{"compound": "LaMg2Cu2", "space_group": "#139", "method": "r2SCAN", "La 5d electron count per atom (filled states)": 2.5, "DOS-weighted average of E − EF over occupied La 5d states [eV]": -1.91, "La 4f electron count per atom (filled states)": 0.2, "DOS-weighted average of E − EF over occupied La 4f states [eV]": -1.54, "Cu 3d electron count per atom (filled states)": 9.8, "DOS-weighted average of E − EF over occupied Cu 3d states [eV]": -3.13}
{"compound": "CoRh5Ga4", "space_group": "#123", "method": "r2SCAN", "Co 3d electron count per atom (filled states)": 7.5, "DOS-weighted average of E − EF over occupied Co 3d states [eV]": -2.90, "Rh 4d electron count per atom (filled states)": 8.4, "DOS-weighted average of E − EF over occupied Rh 4d states [eV]": -3.04, "Ga 4s electron count per atom (filled states)": 1.0, "DOS-weighted average of E − EF over occupied Ga 4s states [eV]": -8.12}
{"compound": "Sc2Rh4Ir2B", "space_group": "#139", "method": "r2SCAN", "Sc 3d electron count per atom (filled states)": 1.8, "DOS-weighted average of E − EF over occupied Sc 3d states [eV]": -2.42, "Rh 4d electron count per atom (filled states)": 8.2, "DOS-weighted average of E − EF over occupied Rh 4d states [eV]": -2.73, "Ir 5d electron count per atom (filled states)": 7.9, "DOS-weighted average of E − EF over occupied Ir 5d states [eV]": -2.90}
{"compound": "C13H13FO4S", "space_group": "#2", "method": "r2SCAN+rVV10", "C 2p electron count per atom (filled states)": 2.7, "carbon 2p band centre (filled states only, valence band top at zero) [eV]": -5.23, "H 1s electron count per atom (filled states)": 0.7, "hydrogen 1s band centre (filled states only, valence band top at zero) [eV]": -5.64, "O 2p electron count per atom (filled states)": 4.5, "oxygen 2p band centre (filled states only, valence band top at zero) [eV]": -4.26}
{"compound": "C18H19NO2", "space_group": "P-1", "method": "r2SCAN+rVV10", "N 2p electron count per atom (filled states)": 3.4, "nitrogen 2p band centre (filled states only, valence band top at zero) [eV]": -5.02}
{"compound": "K3Tm2BiSe6", "space_group": "#12", "method": "r2SCAN+rVV10", "K 3p electron count per atom (filled states)": 6.0, "potassium 3p band centre (filled states only, valence band top at zero) [eV]": -13.19, "Tm 5d electron count per atom (filled states)": 1.8, "Bi 6s electron count per atom (filled states)": 2.0, "bismuth 6s band centre (filled states only, valence band top at zero) [eV]": -9.64, "Bi 6p electron count per atom (filled states)": 2.2}
{"compound": "MgInBi", "space_group": "#216", "method": "r2SCAN+rVV10", "In 5s electron count per atom (filled states)": 1.7, "DOS-weighted average of E − EF over occupied In 5s states [eV]": -4.86, "In 5p electron count per atom (filled states)": 1.9, "Bi 6s electron count per atom (filled states)": 1.8, "DOS-weighted average of E − EF over occupied Bi 6s states [eV]": -10.98, "Bi 6p electron count per atom (filled states)": 3.7}
{"compound": "FeNi5Al6", "space_group": "#65", "method": "r2SCAN", "Fe 3d electron count per atom (filled states)": 7.1, "DOS-weighted average of E − EF over occupied Fe 3d states [eV]": -1.75, "Ni 3d electron count per atom (filled states)": 9.0, "DOS-weighted average of E − EF over occupied Ni 3d states [eV]": -2.44, "Al 3p electron count per atom (filled states)": 2.4, "DOS-weighted average of E − EF over occupied Al 3p states [eV]": -4.49}